Crystal  System  Theory  ¹²¹Sb nuclear quadrupole coupling constant [MHz]  Site spin magnetisation (Voronoi-cell integration) [electrons]
aluminum nitride (AlN)  point defect Sb_N, charge +2, spin 1, about Cs symmetry, nucleus: Sb with 4 Al at 2.44 to 2.56 Å, part of the defect and with the most spin  r2SCAN on HSE06 geometries  787  0.851